HCOOH adsorbed on the Rh(211) surface precovered with 2.8 × 10^14 CH2CHCH2/cm², slab cell with a surface area of 1.07 nm²; rev-vdW-DF2; Bader net charge Q_ads: -0.06 e; work function shift upon adsorption: -0.35 eV; ω_max of the adsorbate (harmonic): 2990 1/cm
MoI4 on Mo(110) with 10.7 preadsorbed H atoms per nm², slab cell with a surface area of 1.12 nm²; rev-vdW-DF2 (remark: it may split as it lands); Bader net charge Q_ads: -0.84 e; work function shift upon adsorption: -0.03 eV; ω_max of the adsorbate (harmonic): 216 1/cm
CHOH adsorbed on the Ir(211) surface precovered with 9.1 × 10^14 CO/cm², slab cell with a surface area of 1.09 nm²; rev-vdW-DF2; Bader net charge Q_ads: 0.13 e; work function shift upon adsorption: -0.09 eV; ω_max of the adsorbate (harmonic): 2994 1/cm
H2O adsorbed on the Ru(0001) surface with 2.5 preadsorbed acetylacetonate ligands per nm², 1.59 nm² cell, acac: acetylacetonate; rev-vdW-DF2; Bader net charge Q_ads: 0.10 e; work function shift upon adsorption: -0.05 eV; ω_max of the adsorbate (harmonic): 3344 1/cm
B2H6 adsorbed on amorphous HfO2 with 6.7 F per nm², coverage 0.84 per nm², intact; r2SCAN+rVV10 (remark: one small patch, and a learned potential made the glass; the surface is metastable, as it has a lower form); sum of the net atomic Bader charges over the adsorbate: 0.03 e; VL shift upon adsorption: -0.29 eV
WOCl4 adsorbed on Si-terminated tetragonal WSi2(112) precovered with 4.8 CH3 per nm², slab cell with a surface area of 1.24 nm²; rev-vdW-DF2 (remark: includes a transfer of charge that depends on the cell, and is probably overstated); Bader net charge Q_ads: -0.45 e; work function shift upon adsorption: 1.31 eV; ω_max of the adsorbate (harmonic): 982 1/cm